Relaxed structures from a DFT study of the etch step (*N)(*O)2Si(NH2) + HF(g) + H2O(g) → (*O)2SiF(NH2) + *NH + H2O(g) (HF breaking the Si-N back bond, with H2O as the proton's relay) on amorphous Si2N2O with 1.7 NH2, 3.4 OH and 3.4 NH per nm²

They can include metastable forms, forms that only their symmetry keeps from distorting, and reference structures, such as a clean host or a free molecule. Many lattices were held, and may come from another functional. Learned potentials proposed many of the starting structures, and made any amorphous part.

A slab (1 F, 25 H, 38 N, 18 O and 35 Si atoms), relaxed in r2SCAN+rVV10 with the first 43 atoms held:
117
Lattice="10.922 0 0 0.0679 10.7905 0 0 0 25" pbc="T T F"
H 0.708 9.594 6
H 10.115 7.177 6.79
N 0.896 10.101 6.853
H 7.609 5.787 6.981
H 4.85 7.588 7.139
H 3.106 3.447 7.18
H 0.412 4.178 7.151
H 6.426 8.573 7.28
H 3.903 5.499 7.486
H 7.761 3.693 7.649
O 9.733 1.228 7.785
H 4.053 0.94 7.923
N 7.094 8.241 7.956
Si 10.594 10.637 7.956
N 2.712 3.195 8.079
Si 4.576 6.609 8.206
Si 7.427 6.565 8.23
Si 10.137 7.73 8.165
N 9.49 9.339 8.226
N 7.232 0.273 8.261
Si 1.631 9.395 8.302
H 3.095 9.39 8.338
N 7.762 3.069 8.437
Si 1.142 3.917 8.402
H 6.286 0.528 8.525
Si 8.35 1.501 8.583
N 0.922 7.84 8.628
Si 3.59 1.934 8.909
Si 7.85 9.495 8.861
N 6.018 6.035 9.082
N 8.939 6.819 9.06
N 0.775 10.541 9.269
N 3.588 7.161 9.469
O 0.424 2.97 9.571
N 1.164 5.246 9.554
Si 1.85 6.815 9.665
O 4.874 2.335 9.835
O 2.588 1.441 10.069
Si 8.107 3.356 10.133
N 8.503 1.684 10.305
N 9.365 4.446 10.44
Si 9.002 6.091 10.548
Si 0.161 4.258 10.594
Si 1.455 0.442 10.605
N 7.646 9.666 10.618
Si 6.162 5.468 10.73
N 6.688 3.832 10.954
Si 3.839 7.184 11.185
Si 7.763 0.547 11.268
Si 5.561 2.576 11.298
O 10.335 6.607 11.293
N 2.108 7.261 11.346
O 2.45 10.045 11.279
N 7.523 6.312 11.394
O 4.8 5.899 11.501
N 0.396 1.034 11.854
N 6.284 1.142 12.013
O 4.409 8.382 12.129
Si 1.811 8.783 12.068
N 0.138 9.103 12.077
O 4.573 3.393 12.271
N 0.42 4.017 12.314
Si 7.952 9.216 12.331
N 8.797 10.729 12.544
Si 10.426 7.639 12.555
Si 10.463 10.609 12.674
Si 0.819 2.4 12.83
Si 7.998 6.415 13.036
N 8.826 7.917 12.983
N 2.445 2.186 13.209
N 6.646 9.354 13.447
Si 5.958 0.226 13.517
Si 3.628 3.374 13.555
Si 10.756 5.07 13.686
N 0.384 6.734 13.689
N 2.334 8.679 13.712
Si 4.015 8.984 13.651
N 9.001 5.165 13.751
N 4.345 10.69 13.764
O 3.111 4.804 14.101
O 10.911 2.145 14.241
N 6.899 6.461 14.329
O 10.741 10.471 14.301
Si 3.232 1.122 14.358
Si 6.447 8.117 14.735
O 6.708 1.006 14.759
N 4.308 2.42 14.803
Si 1.401 7.663 14.759
N 4.776 8.195 14.948
Si 7.808 5.115 15.04
O 6.913 3.743 15.082
Si 0.35 0.886 15.229
N 0.567 4.559 15.152
H 4.244 7.438 15.374
H 10.911 9.182 15.431
N 2.035 0.68 15.483
H 0.241 3.683 15.532
Si 2.196 4.994 15.467
H 4.269 2.78 15.745
Si 6.819 2.261 15.761
N 2.351 6.656 15.779
O 0.501 8.474 15.859
H 8.181 8.735 16.007
O 7.239 8.559 16.097
H 2.325 10.777 16.19
H 9.632 1.338 16.63
N 8.522 5.291 16.579
H 9.335 5.896 16.622
O 10.584 0.984 16.663
N 8.245 2.124 16.751
O 2.759 4.157 16.751
H 2.205 6.908 16.752
F 5.717 2.191 16.929
H 2.373 3.295 16.935
H 8.614 3.056 16.951
H 7.921 5.476 17.372
H 8.006 1.705 17.647

A slab (1 F, 25 H, 38 N, 18 O and 35 Si atoms), relaxed in r2SCAN+rVV10 with the first 43 atoms held:
117
Lattice="10.922 0 0 0.0679 10.7905 0 0 0 25" pbc="T T F"
H 0.708 9.594 6
H 10.115 7.177 6.79
N 0.896 10.101 6.853
H 7.608 5.787 6.981
H 4.85 7.588 7.139
H 3.106 3.447 7.18
H 0.412 4.178 7.15
H 6.426 8.573 7.28
H 3.903 5.499 7.486
H 7.761 3.693 7.649
O 9.733 1.228 7.785
H 4.053 0.94 7.923
N 7.094 8.241 7.956
Si 10.594 10.637 7.956
N 2.712 3.195 8.079
Si 4.576 6.609 8.206
Si 7.427 6.565 8.23
Si 10.137 7.73 8.165
N 9.49 9.339 8.226
N 7.232 0.273 8.261
Si 1.631 9.395 8.302
H 3.095 9.39 8.338
N 7.762 3.068 8.436
Si 1.142 3.917 8.402
H 6.286 0.528 8.525
Si 8.35 1.5 8.583
N 0.922 7.84 8.628
Si 3.59 1.934 8.909
Si 7.85 9.495 8.861
N 6.018 6.035 9.082
N 8.939 6.819 9.06
N 0.775 10.541 9.269
N 3.588 7.161 9.469
O 0.424 2.97 9.571
N 1.164 5.246 9.554
Si 1.85 6.815 9.665
O 4.874 2.335 9.835
O 2.588 1.441 10.069
Si 8.107 3.356 10.133
N 8.503 1.684 10.304
N 9.365 4.446 10.44
Si 9.002 6.091 10.548
Si 0.161 4.258 10.594
Si 1.454 0.442 10.604
N 7.645 9.666 10.617
Si 6.162 5.468 10.729
N 6.688 3.833 10.954
Si 3.839 7.185 11.185
Si 7.763 0.547 11.268
Si 5.561 2.577 11.298
O 10.336 6.607 11.292
N 2.108 7.262 11.346
O 2.45 10.046 11.279
N 7.524 6.312 11.394
O 4.8 5.9 11.501
N 0.395 1.034 11.854
N 6.285 1.143 12.014
O 4.41 8.383 12.128
Si 1.811 8.784 12.068
N 0.138 9.103 12.077
O 4.572 3.395 12.27
N 0.42 4.016 12.314
Si 7.951 9.216 12.331
N 8.796 10.729 12.543
Si 10.426 7.638 12.554
Si 10.462 10.608 12.674
Si 0.819 2.399 12.831
Si 7.999 6.415 13.036
N 8.826 7.918 12.982
N 2.445 2.187 13.208
N 6.646 9.354 13.449
Si 5.96 0.228 13.518
Si 3.626 3.376 13.553
Si 10.757 5.07 13.686
N 9.003 5.165 13.75
N 0.384 6.733 13.688
N 2.334 8.68 13.712
Si 4.016 8.985 13.65
N 4.346 10.69 13.765
O 3.109 4.806 14.099
O 10.911 2.145 14.242
N 6.901 6.461 14.329
O 10.739 10.471 14.301
Si 3.233 1.123 14.357
Si 6.447 8.117 14.736
O 6.711 1.008 14.759
N 4.305 2.422 14.8
Si 1.401 7.664 14.758
N 4.777 8.196 14.948
Si 7.812 5.116 15.04
O 6.919 3.743 15.082
Si 0.35 0.885 15.229
N 0.568 4.56 15.153
H 4.244 7.44 15.375
H 10.908 9.183 15.425
N 2.036 0.678 15.481
H 0.244 3.683 15.534
Si 2.197 4.995 15.468
H 4.286 2.777 15.744
Si 6.828 2.262 15.763
N 2.35 6.658 15.78
O 0.497 8.474 15.855
H 8.19 8.659 16.037
O 7.236 8.555 16.101
H 2.326 10.773 16.185
H 9.635 1.336 16.632
N 8.527 5.295 16.578
H 9.357 5.875 16.623
O 10.587 0.983 16.664
N 8.25 2.124 16.755
O 2.761 4.164 16.755
H 2.205 6.91 16.753
F 5.722 2.193 16.928
H 2.394 3.29 16.926
H 8.621 3.056 16.956
H 7.928 5.492 17.37
H 8.013 1.704 17.65

A slab (1 F, 25 H, 38 N, 18 O and 35 Si atoms), relaxed in r2SCAN+rVV10 with the first 43 atoms held:
117
Lattice="10.922 0 0 0.0679 10.7905 0 0 0 25" pbc="T T F"
H 0.708 9.594 6
H 10.115 7.177 6.79
N 0.896 10.101 6.853
H 7.609 5.787 6.981
H 4.85 7.588 7.139
H 3.106 3.447 7.18
H 0.412 4.178 7.151
H 6.426 8.573 7.28
H 3.903 5.499 7.486
H 7.761 3.693 7.649
O 9.733 1.228 7.785
H 4.053 0.94 7.923
N 7.094 8.241 7.956
Si 10.594 10.637 7.956
N 2.712 3.195 8.079
Si 4.576 6.609 8.206
Si 7.427 6.565 8.23
Si 10.137 7.73 8.165
N 9.49 9.339 8.226
N 7.232 0.273 8.261
Si 1.631 9.395 8.302
H 3.095 9.39 8.338
N 7.762 3.069 8.437
Si 1.142 3.917 8.402
H 6.286 0.528 8.525
Si 8.35 1.501 8.583
N 0.922 7.84 8.628
Si 3.59 1.934 8.909
Si 7.85 9.495 8.861
N 6.018 6.035 9.082
N 8.939 6.819 9.06
N 0.775 10.541 9.269
N 3.588 7.161 9.469
O 0.424 2.97 9.571
N 1.164 5.246 9.554
Si 1.85 6.815 9.665
O 4.874 2.335 9.835
O 2.588 1.441 10.069
Si 8.107 3.356 10.133
N 8.503 1.684 10.305
N 9.365 4.446 10.44
Si 9.002 6.091 10.548
Si 0.161 4.258 10.594
Si 1.454 0.443 10.605
N 7.644 9.668 10.616
Si 6.161 5.466 10.728
N 6.687 3.831 10.953
Si 3.838 7.18 11.185
Si 7.766 0.547 11.268
Si 5.562 2.576 11.296
O 10.336 6.6 11.297
N 2.107 7.258 11.347
O 2.449 10.043 11.277
N 7.522 6.307 11.392
O 4.797 5.894 11.499
N 0.399 1.035 11.857
N 6.287 1.144 12.015
O 4.408 8.38 12.127
Si 1.807 8.782 12.065
N 0.135 9.101 12.062
O 4.576 3.385 12.276
N 0.415 4.017 12.318
Si 7.953 9.217 12.326
N 8.798 10.729 12.543
Si 10.422 7.641 12.553
Si 10.465 10.604 12.671
Si 0.814 2.4 12.84
Si 7.997 6.415 13.033
N 8.82 7.916 12.969
N 2.441 2.195 13.225
N 6.637 9.356 13.434
Si 5.949 0.222 13.505
Si 3.634 3.373 13.56
Si 4.01 8.986 13.645
Si 10.754 5.076 13.693
N 0.375 6.744 13.699
N 2.33 8.681 13.71
N 8.997 5.168 13.758
N 4.336 10.693 13.753
O 3.129 4.807 14.105
O 10.908 2.132 14.251
N 6.882 6.453 14.313
O 10.749 10.45 14.29
Si 3.228 1.121 14.362
Si 6.454 8.108 14.709
O 6.699 0.969 14.777
N 4.32 2.414 14.81
Si 1.398 7.672 14.766
N 4.783 8.209 14.943
Si 7.787 5.11 15.031
O 6.898 3.73 15.052
N 0.581 4.557 15.148
Si 0.347 0.858 15.226
H 4.249 7.462 15.384
N 2.035 0.67 15.486
H 0.259 3.679 15.527
Si 2.206 5.001 15.464
H 10.82 9.098 15.538
Si 6.798 2.258 15.747
H 4.236 2.784 15.747
N 2.364 6.663 15.775
O 0.534 8.467 15.904
O 7.392 8.476 16.002
H 7.494 9.418 16.173
H 2.323 10.745 16.172
H 9.621 1.296 16.622
N 8.459 5.287 16.586
O 10.569 0.943 16.658
N 8.237 2.132 16.726
O 2.774 4.16 16.746
H 9.154 6.021 16.679
H 2.195 6.905 16.747
F 5.719 2.174 16.938
H 8.656 3.056 16.854
H 2.353 3.322 16.96
H 7.816 5.343 17.367
H 8.004 1.796 17.656

A slab (1 F, 27 H, 38 N, 19 O and 35 Si atoms), relaxed in r2SCAN+rVV10 with the first 43 atoms held:
120
Lattice="10.922 0 0 0.0679 10.7905 0 0 0 25" pbc="T T F"
H 0.708 9.594 6
H 10.115 7.177 6.79
N 0.896 10.101 6.853
H 7.609 5.787 6.981
H 4.85 7.588 7.139
H 3.106 3.447 7.18
H 0.412 4.178 7.151
H 6.426 8.573 7.28
H 3.903 5.499 7.486
H 7.761 3.693 7.649
O 9.733 1.228 7.785
H 4.053 0.94 7.923
N 7.094 8.241 7.956
Si 10.594 10.637 7.956
N 2.712 3.195 8.079
Si 4.576 6.609 8.206
Si 7.427 6.565 8.23
Si 10.137 7.73 8.165
N 9.49 9.339 8.226
N 7.232 0.273 8.261
Si 1.631 9.395 8.302
H 3.095 9.39 8.338
N 7.762 3.069 8.437
Si 1.142 3.917 8.402
H 6.286 0.528 8.525
Si 8.35 1.501 8.583
N 0.922 7.84 8.628
Si 3.59 1.934 8.909
Si 7.85 9.495 8.861
N 6.018 6.035 9.082
N 8.939 6.819 9.06
N 0.775 10.541 9.269
N 3.588 7.161 9.469
O 0.424 2.97 9.571
N 1.164 5.246 9.554
Si 1.85 6.815 9.665
O 4.874 2.335 9.835
O 2.588 1.441 10.069
Si 8.107 3.356 10.133
N 8.503 1.684 10.305
N 9.365 4.446 10.44
Si 9.002 6.091 10.548
Si 0.161 4.258 10.594
Si 1.457 0.439 10.611
N 7.66 9.65 10.608
Si 6.163 5.464 10.728
N 6.688 3.827 10.952
Si 7.773 0.53 11.246
Si 3.83 7.167 11.19
Si 5.572 2.563 11.281
O 10.333 6.609 11.294
N 2.101 7.253 11.348
O 2.45 10.027 11.269
N 7.521 6.305 11.395
O 4.791 5.878 11.494
N 0.435 1.038 11.89
N 6.258 1.092 11.926
Si 1.798 8.776 12.068
N 0.13 9.105 12.079
O 4.397 8.351 12.159
O 4.621 3.356 12.313
N 0.41 4.019 12.326
Si 7.966 9.207 12.315
N 8.801 10.726 12.532
Si 10.418 7.638 12.561
Si 10.469 10.615 12.693
Si 0.827 2.418 12.877
Si 7.995 6.408 13.042
N 8.818 7.911 12.979
N 2.454 2.236 13.32
Si 5.908 0.177 13.401
N 6.625 9.338 13.394
Si 3.677 3.379 13.596
Si 10.736 5.072 13.723
N 0.359 6.74 13.708
N 2.308 8.672 13.718
Si 3.975 8.985 13.655
N 4.302 10.692 13.74
N 8.968 5.156 13.782
O 3.191 4.831 14.099
O 10.897 2.142 14.268
N 6.855 6.473 14.305
O 10.728 10.466 14.317
Si 3.238 1.135 14.42
O 6.61 1.029 14.612
Si 6.468 8.133 14.709
Si 1.369 7.673 14.783
N 4.371 2.436 14.886
O 6.854 3.704 14.975
Si 7.702 5.108 15.039
N 4.781 8.266 14.989
N 0.622 4.563 15.148
Si 0.324 0.875 15.257
Si 6.021 2.358 15.329
H 4.271 7.474 15.389
N 2.015 0.707 15.521
H 0.353 3.674 15.543
Si 2.253 5.016 15.461
H 10.784 9.093 15.539
N 2.363 6.684 15.78
O 0.504 8.471 15.912
O 7.394 8.489 15.998
H 2.284 0.115 16.303
H 7.527 9.408 16.288
H 4.626 9.604 16.334
H 3.344 3.377 16.432
O 10.523 0.969 16.683
O 2.833 4.155 16.71
N 8.102 5.397 16.656
H 9.592 0.693 16.8
H 2.195 6.913 16.755
H 8.393 6.346 16.867
N 6.263 2.009 17.031
O 4.476 10.325 16.992
F 7.991 0.227 17.117
H 7.306 1.023 17.097
H 8.672 4.732 17.16
H 5.494 1.44 17.387
H 6.393 2.814 17.635
H 4.575 9.888 17.845

A slab (24 H, 38 N, 18 O and 35 Si atoms), relaxed in r2SCAN+rVV10 with the first 43 atoms held:
115
Lattice="10.922 0 0 0.0679 10.7905 0 0 0 25" pbc="T T F"
H 0.708 9.594 6
H 10.115 7.177 6.79
N 0.896 10.101 6.853
H 7.609 5.787 6.981
H 4.85 7.588 7.139
H 3.106 3.447 7.18
H 0.412 4.178 7.151
H 6.426 8.573 7.28
H 3.903 5.499 7.486
H 7.761 3.693 7.649
O 9.733 1.228 7.785
H 4.053 0.94 7.923
N 7.094 8.241 7.956
Si 10.594 10.637 7.956
N 2.712 3.195 8.079
Si 4.576 6.609 8.206
Si 7.427 6.565 8.23
Si 10.137 7.73 8.165
N 9.49 9.339 8.226
N 7.232 0.273 8.261
Si 1.631 9.395 8.302
H 3.095 9.39 8.338
N 7.762 3.069 8.437
Si 1.142 3.917 8.402
H 6.286 0.528 8.525
Si 8.35 1.501 8.583
N 0.922 7.84 8.628
Si 3.59 1.934 8.909
Si 7.85 9.495 8.861
N 6.018 6.035 9.082
N 8.939 6.819 9.06
N 0.775 10.541 9.269
N 3.588 7.161 9.469
O 0.424 2.97 9.571
N 1.164 5.246 9.554
Si 1.85 6.815 9.665
O 4.874 2.335 9.835
O 2.588 1.441 10.069
Si 8.107 3.356 10.133
N 8.503 1.684 10.305
N 9.365 4.446 10.44
Si 9.002 6.091 10.548
Si 0.161 4.258 10.594
Si 1.458 0.439 10.608
N 7.654 9.66 10.61
Si 6.163 5.466 10.729
N 6.687 3.828 10.954
Si 3.831 7.171 11.188
Si 7.768 0.538 11.257
Si 5.568 2.567 11.288
O 10.336 6.608 11.292
N 2.1 7.253 11.347
O 2.45 10.031 11.268
N 7.523 6.309 11.391
O 4.794 5.886 11.497
N 0.434 1.04 11.888
N 6.267 1.111 11.971
O 4.388 8.366 12.142
Si 1.803 8.777 12.066
N 0.133 9.107 12.074
O 4.592 3.362 12.292
N 0.418 4.021 12.321
Si 7.959 9.208 12.315
N 8.797 10.727 12.538
Si 10.423 7.64 12.555
Si 10.466 10.612 12.682
Si 0.83 2.422 12.866
Si 8.007 6.412 13.035
N 8.823 7.916 12.973
N 2.448 2.234 13.332
Si 5.911 0.171 13.44
N 6.623 9.33 13.398
Si 3.684 3.371 13.601
Si 10.741 5.073 13.718
N 0.361 6.742 13.707
N 2.305 8.674 13.717
Si 3.978 8.971 13.657
N 4.299 10.679 13.74
N 8.98 5.154 13.762
O 3.198 4.822 14.106
O 10.896 2.148 14.26
N 6.868 6.456 14.291
O 10.716 10.468 14.313
Si 3.243 1.125 14.408
O 6.589 0.962 14.72
Si 6.441 8.098 14.691
O 6.809 3.686 14.801
Si 1.375 7.667 14.78
N 4.381 2.41 14.871
Si 7.683 5.054 14.982
N 4.774 8.214 14.952
N 0.626 4.562 15.142
Si 0.333 0.88 15.226
Si 6.035 2.363 15.359
H 4.246 7.467 15.404
N 2.016 0.664 15.511
Si 2.258 5.008 15.463
H 10.79 9.089 15.523
H 0.339 3.691 15.559
N 2.359 6.676 15.779
O 0.518 8.484 15.908
O 7.396 8.485 15.968
H 7.468 9.43 16.135
H 2.275 10.703 16.167
H 3.376 3.386 16.444
H 9.549 1.072 16.645
N 8.053 5.235 16.62
O 10.509 0.996 16.66
O 2.827 4.141 16.713
H 2.213 6.911 16.757
H 8.506 6.092 16.908
N 6.37 2.294 17.031
H 8.386 4.445 17.154
H 6.031 1.51 17.571
H 6.263 3.148 17.564
